According to DFT-PBE, a 2D sheet of WMoS4 (lattice parameters set to WMoSe4 values) has an ionization potential of 5.59 eV.
At the r²SCAN+D3(BJ) level, a 2D sheet of In2SeS (remark: doubtful) shows an ionization potential of 6.51 eV.
At the LAK level, a 2D sheet of MoSe2 (molybdenum diselenide) (isotropic in-plane strain of +2%) shows an ionization potential of 5.60 eV.
According to HSE03, a sheet of SnSb2Te4 has an ionization potential of 4.86 eV.